Simulation summary

Ba3Fe2WO9 [P63mc]; DFT-r2SCAN; volumetric mass density: 6.94 g/cm^3; signed distance to the hull of all other phases (positive above): -2 meV/atom; energy of cohesion: 5.86 eV per atom
Au2TlBi2 [P4/nmm, #129]; r2SCAN+rVV10; volumetric mass density: 12.23 g/cm^3; signed distance to the hull of all other phases (positive above): 80 meV/atom; energy of cohesion: 2.95 eV per atom; D(E_F): 0.43 per eV per atom